SiH₃ on the (111) surface of rhodium precovered with 4.0 chlorine atoms per nm², surface cell area 1.01 nm² / optB88-vdW//rev-vdW-DF2 (remark: the same calculation in rev-vdW-DF2 missed its lab check on clean surfaces; an adsorbed state may be short-lived) / reaction energy of formation from gaseous SiH₄ and gaseous H₂ -1.73 eV